Calculated properties

We ran GGA-PBEsol on the band of the antisymmetric Si-H stretch of SiH3 bonded to Si (one mode per cell) at the reacting site after the step SiH3Cl(g) → SiH3* + Cl* (at two bonded surface atoms (bare Si and bare Si)) on otherwise H-terminated Si(110) (A<sub>cell</sub> = 1.3 nm²) (remark: the product may have lower forms) and found that its mean length of the bonds involved in the stretch is 1.500 angstrom. We ran GGA-PBEsol on the band of the N-N stretch of NH2 bonded to N (mixed with the skeletal bend at Mo bonded to four F and two N; one mode per cell) at the reacting site after the step N-MoF5* + N2H4 → N-MoF4(NHNH2)* + HF (earlier: MoF6 binds at N-H and loses F as HF; one surface proton had also moved) on β-Si<sub>3</sub>N<sub>4</sub>(0001) with 6.0 NH<sub>2</sub>/nm² and 6.0 NH/nm² (A<sub>cell</sub> = 1.5 nm²) (remark: the product may have lower forms) and found that its mean length of the bonds involved in the stretch is 1.371 angstrom. We ran GGA-PBEsol on the band of the O-H stretch of weakly hydrogen-bonded OH bonded to Si (2 modes per cell) at the reacting site after the step O-H* + Si(nPr)Cl3 → O-SiCl3* + C3H8 on α-cristobalite SiO<sub>2</sub>(101) surface with 4.9 single silanol groups per nm² (A<sub>cell</sub> = 1.6 nm²) (remark: the product may have lower forms) and found that its mean length of the bonds involved in the stretch is 0.979 angstrom. When the band of the symmetric N-H stretch of NH2 bonded to two Hf (4 modes per cell) on aminated monoclinic HfO2(001), with 3.8 bridging NH2 and 3.8 bridging OH per nm² (A<sub>cell</sub> = 1.1 nm²) is calculated with GGA-PBEsol, the mean length of the bonds involved in the stretch is 1.024 angstrom.